Calculations on Cs3RbCd2Sn2Te8 (P222, no. 16) with HSE06 yield an energy relative to the composition-weighted average of Rb2CdSnTe4 and Cs2CdSnTe4 in their I-42m forms of 1.626 meV atom⁻¹.
Calculations on CsRbCdSnTe4 (I222) with rSCAN (remark: doubtful: it includes the strain energy of another functional's geometry) yield an energy relative to the composition-weighted average of Rb2CdSnTe4 and Cs2CdSnTe4 in their I-42m forms of 3.316 meV atom⁻¹.
With LC-ωPBE, we obtain for CsRb3Cd2Sn2Te8 (P222, no. 16) (remark: doubtful: it includes the strain energy of another functional's geometry) an energy relative to the composition-weighted average of Rb2CdSnTe4 and Cs2CdSnTe4 in their I-42m forms of 1.946 meV atom⁻¹.